Simulation summary

Q: What does DFT (PBEsol) give for a single F adatom on V(110)?
A: The distance to the nearest V atom (at its lowest site) is 2.04 Å, the height above the clean surface's outermost atom (at its lowest site) is 1.35 Å, the Bader charge (at its lowest site) is -0.76 e and the magnitude of its Hirshfeld spin moment (at its lowest site) is 0.00 μB.